Simulation summary

At the HISS level, Sc substituting for Al in alpha-Al2O3 (space group R-3c) (net spin moment: 1 μB for charge +1, 0 μB for charge 0) (remark: this method missed its lab check) shows a transition level above valence band (+1/0) of 0.59 eV and a transition level below conduction band (+1/0) of 8.85 eV.

According to optB88-vdW//rev-vdW-DF2, AlCl2* → AlCl* + Cl* on Rh(100) (remark: this method puts whole depositions too far uphill) has a reaction energy (each species adsorbed separately) of -0.57 eV.

At the r²SCAN+rVV10 level, a loss peak (mostly the O-H stretch of weakly hydrogen-bonded OH bonded to two Hf; the lower in wavenumber of 2 such) in the infrared difference spectrum (after less before, reacting groups only, field normal to the surface, 20 cm-1 line width) of the step O-HfCl3* + H2O → O-HfCl2(OH)* + HCl (earlier: HfCl4 binds at O-H and loses Cl as HCl) on a-HfO2 terminated by OH at an areal density of 6.7 nm⁻² (A_cell = 1.2 nm²) (remark: not checked against measurements; one small patch, and a learned potential made the glass; the product may have lower forms) shows an infrared intensity lost (per cell, as that of one line of the same height) of 79 km/mol.

At the HSE06 on r²SCAN geometries level, an O atom (bonded to 1 In, 1 Ga and 1 Zn at 1.81 to 2.11 Å) in amorphous phase of In-Ga-Zn-O with 3:1:1 cation stoichiometry (defect-free, melt-quenched sample 6) (remark: such values missed their lab check; a learned potential made the glass) shows a quadrupole coupling C_Q of ¹⁷O of 5.92 MHz.

According to optB88-vdW//rev-vdW-DF2, CH3OH* → CH3O* + H* on Ru(0001) precovered with 2.9 PF3/nm² (lateral cell area: 1.02 nm²) (remark: not checked against measurements) has a reaction energy (each species adsorbed separately) of -0.48 eV.

According to HSE, Co substituting for Ti in tetragonal SrTiO3 (space group I4/mcm) (charge 0, spin 1/2, about C1 symmetry, nucleus: O with 1 Co at 1.91 Å, 1 Ti at 1.98 Å and 4 Sr at 2.66 to 2.77 Å, 1.91 Å from the atom with the most spin) (remark: some of the distortion may be the host's own) has an isotropic ¹⁷O hyperfine coupling a of 1.75 MHz, an axial ¹⁷O hyperfine coupling b (A∥ = a + 2b) of 6.63 MHz, a quadrupole coupling eQVzz/h of ¹⁷O of -6.47 MHz, a field-gradient asymmetry η of 0.01, a net spin on the atom (in its Voronoi cell) of -0.048 electrons and a net s spin on the atom (in its PAW sphere) of -0.001 electrons.

According to r²SCAN, a near-interface Ge dangling bond with three Ge back-bonds at Al2O3/Ge(001) (0.6 Å into the Ge from interface 2, the lower (001) face of Ge against Al2O3, total charge -1, reaction: Ge-H + H in a bond of the channel → bare Ge + H2) (remark: one path at one site in one model; the bonds that change differ from those named; not checked against measurements) has a forward barrier of 0.54 eV.

According to HSE06 ΔSCF on r²SCAN+rVV10 geometries, a C atom (bonded to H, 2 C and Zr; one of 5 alike) of intact adsorbed ZrCp(NMe2)3 on pristine monoclinic ZrO2(-111) (adsorbed at a surface density of 0.75 × 10¹⁴ per cm²) (remark: its lab check passed, but had no case like this) has a core-level C 1s binding energy (from the vacuum level of the adsorbate-free surface, calibrated to one measured line) of 290.23 eV.

At the transition-state theory on ωB97M-V//r²SCAN+rVV10 level, the reaction O-CrO2Cl* + H2O → O-CrO2(OH)* + HCl (co-reactant's ligand exchange; following O-H* + CrO2Cl2 → O-CrO2Cl* + HCl; the grafted Cr is bonded to one O of the surface) on α-cristobalite SiO2(101) with 4.9 single silanols per nm² (1.63 nm² cell) (remark: r2SCAN+rVV10 missed its lab check on barriers; the products lie above the transition state) shows a log10 of the rate constant of crossing the barrier in s⁻¹ (from the adsorbed state, 300 °C) of 6.6 and a log10 of the rate constant of crossing the barrier in s⁻¹ (from the adsorbed state, 400 °C) of 7.6.

At the r²SCAN+rVV10 on rescaled rev-vdW-DF2 geometries level, Pd in place of one Ti atom 1.3 Å below the Al-terminated γ-TiAl(110) surface (indices of the four-atom cell) (remark: the same calculation in rev-vdW-DF2 missed its lab check on pure metals; the slab may have a lower magnetic state) shows a substitution energy (Pd taken from solid Pd, Ti returned to solid Ti) of -0.50 eV and a segregation energy (from the like site 4.2 Å deep, negative if this site is favored) of -0.19 eV.

At the ωB97M-V/SMD//B3LYP-D4 level, the second intermediate in the aqueous cleavage of the Zr-O bond of Zr(OSiH3)2(OH)-OSiH3 (a cluster model of a silicate of Zr) by HF2⁻ (3 further explicit waters, etchant at 1 mol/L, a path on which the metal first binds the new group; at this point: with the bond whole and a new group other than water on the metal) shows a Zr-O Wiberg bond order (bond to the leaving group) of 0.76, an intrinsic atomic orbital charge on the central Zr of 1.75 e and an intrinsic atomic orbital charge on the leaving O of -0.95 e.

According to r²SCAN+rVV10, fluorinated wurtzite-phase ZnO(10-10) in a rearranged configuration with surface fluorine, at an adsorbed HF loading of 6.0/nm² (A = 1.34 nm² per surface cell) (remark: a rebuilt layer, which a real surface needn't reach; from a provisional projection) has a mean ICOHP of the intact back bonds to Zn before the modification (lifted surface O bonded to 1 H of the added atoms) of -2.06 eV.

According to PBEsol on r²SCAN+rVV10 geometries, (111)-oriented polar orthorhombic ZrO2 (space group Pca2_1) between short-circuited (0001)-oriented ruthenium electrodes (6 cation planes thick, hcp Ru strained to fit the film, abrupt single-domain model, polarization counted from cubic fluorite, with 1/2 H added for each outermost cation at its top interface) (remark: not checked against measurements) has a difference between the polarities in the two interfaces' mean electron barrier (polarized up minus down) of -0.09 eV and an energy difference between the polarities (polarized up minus down) of -0.17 J/m².

At the harmonic transition-state theory on r²SCAN+rVV10//rev-vdW-DF2 level, cleavage of hydrogen from surface-bound SiHBr3, with SiBr3 and H both staying adsorbed, on Mo5Si3(110) terminated by silicon (remark: the same calculation in rev-vdW-DF2 missed its lab check on barriers; the saddle is mainly another motion than the bond's breaking) shows a log10 of the forward rate constant in s⁻¹ (200 °C) of 11.8, a log10 of the forward rate constant in s⁻¹ (300 °C) of 11.9, a log10 of the forward rate constant in s⁻¹ (400 °C) of 12.0, a log10 of the backward rate constant in s⁻¹ (300 °C, per site at unit coverages) of 1.6 and a log10 of the reaction probability per collision from the gas (300 °C) of -0.5.

At the r²SCAN+rVV10//rev-vdW-DF2 level, the reaction CH2OH* → HCHO* + H* on Si/Ti-terminated Ti5Si3(0001) (remark: the same calculation in rev-vdW-DF2 missed its lab check; run without spin, with rev-vdW-DF2's change with spin added; the program warned about an electronic state) shows an activation barrier from the adsorbed reactant of 0.63 eV.

At the LAK on r²SCAN geometries level, a Zn atom (bonded to 4 O; 3.38 Å from the defect) at interstitial H (charge -1; as H on metal; nearest metals Zn at 1.7 Å, In at 2.0 Å, Ga at 3.0 Å, In at 3.3 Å and Zn at 3.4 Å) in amorphous phase of In-Ga-Zn-O with 3:2:1 cation stoichiometry (remark: such values missed their lab check; a learned potential made the glass; usually not the lowest form at this charge; includes a lasting rearrangement of the glass) shows a quadrupole coupling C_Q of ⁶⁷Zn of 15.1 MHz.

At the r²SCAN ΔSCF on r²SCAN+rVV10 geometries level, an F atom (in C5H2F5O2; bonded to C; one of 4 alike) of reacted hexafluoroacetylacetone (enol) (split into C5H2F5O2 (on Al and N) and F (on Al)) on bare AlN(10-10) (coverage 1.08 per nm²) (remark: its lab check passed, but had no case like this; other products may be lower) shows a core-level F 1s binding energy (from the vacuum level of the adsorbate-free surface, calibrated to one measured line) of 693.42 eV.

According to binary-encounter-Bethe (BEB) theory on G0W0 levels//ωB97X-D3(BJ), gaseous MeCpH (name: 1-methylcyclopentadiene) (remark: this method missed its lab check) has a peak total electron-impact ionization cross section of 15.5 Å².

At the HSE06 (partly with r²SCAN force constants) + T-matrix and Boltzmann transport level, interstitial C in zinc-blende BP (space group F-43m) (neutral, 1e20 defects/cm³) (remark: the same calculation in r2SCAN missed its lab check; from a small supercell, whose images affect the defect strongly) shows a lattice thermal conductivity at 200 K of 197 W/(m K), a lattice thermal conductivity at 400 K of 107 W/(m K) and a lattice thermal conductivity at 600 K of 79.3 W/(m K).

At the PBE0-D3(BJ)//ωB97X-D3(BJ) level, the gas-phase insertion SiCl4 + SiHCl → SiHCl2SiCl3 (remark: the same calculation in ωB97M-V missed its lab check on activation energies) shows an activation enthalpy at 298 K (from separated reactants, singlet path) of -3.9 kJ/mol.

At the PBEsol on HSE06 geometries level, Au substituting for Ge in rutile GeO2 (charge 0, spin 1/2, about C2h symmetry, nucleus: Ge with 6 O at 1.82 to 1.93 Å, 2.94 Å from the atom with the most spin, mean of 2 alike) (remark: the isotropic part lacks core polarization) shows an isotropic ⁷³Ge hyperfine coupling a of 4.85 MHz and an axial ⁷³Ge hyperfine coupling b (A∥ = a + 2b) of -0.19 MHz.

According to TASK, O vacancy with added S near the amorphous Al2O3/amorphous In3GaZn2O8 interface (at a depth of 0.4 Å in amorphous In3GaZn2O8 from interface 1) (remark: one site in one model; a metastable level in HSE06; the glass itself may hold the carrier; the passivant doesn't stay bonded at the defect; includes a wider rearrangement of the stack; an unsure charge correction; its depth differs with its charge; the same calculation in HSE06 missed its lab check) has a transition level above valence band of amorphous In3GaZn2O8 (+6/+5) of 1.20 eV and a transition level above valence band of amorphous In3GaZn2O8 (+5/+4) of 1.25 eV.

According to harmonic transition-state theory on optB88-vdW//rev-vdW-DF2, PO* → O* + P* on Pt(111) (remark: the same calculation in rev-vdW-DF2 missed its lab check on barriers) has a log10 of the forward rate constant in s⁻¹ (200 °C) of -10.2, a log10 of the forward rate constant in s⁻¹ (300 °C) of -6.2, a log10 of the forward rate constant in s⁻¹ (400 °C) of -3.4 and a log10 of the backward rate constant in s⁻¹ (300 °C, per site at unit coverages) of 3.4.

According to r²SCAN+rVV10, the reaction Ca* + HfCl4(g) → [1 Hf in Ca's place, with 2 Cl adsorbed]* + CaCl2(g) at a top Ca atom (originally bonded to 5 O) on pristine CaO(100) surface (A = 1.37 nm² per surface cell) (remark: not checked against measurements) has a reaction energy of the conversion of -2.37 eV.